Simulation summary

Task: estimate the MACE-MPA-0 (machine-learned potential) result for Ga₂IrSr₂ [#12].
Answer: formation energy -0.50 eV atom⁻¹

Q: What does PET-MAD-S 1.6 (machine-learned potential) give for CdAu₂SiSeTe₃ [#1]?
A: The formation energy is -0.15 eV atom⁻¹.

Task: estimate the PBEsol result for Na₅HF₄ [#12].
Answer: formation energy -2.20 eV atom⁻¹

Q: What does r²SCAN+rVV10 give for Mo3TiSe4Te4 [Pm]?
A: The formation energy is -0.59 eV atom⁻¹.

Q: What does r²SCAN+rVV10 give for NbSe₂ [#205]?
A: The formation energy is -0.54 eV atom⁻¹.

Q: What does PBEsol give for PbNi₆Cr [#123]?
A: The formation energy is 0.07 eV atom⁻¹.

Task: estimate the PET-OMat-S (machine-learned potential) result for Cu₅NiRh₂ [#12].
Answer: formation energy 0.10 eV atom⁻¹

Q: What does PBEsol give for Bi₂LuLa [#123]?
A: The formation energy is -0.86 eV atom⁻¹.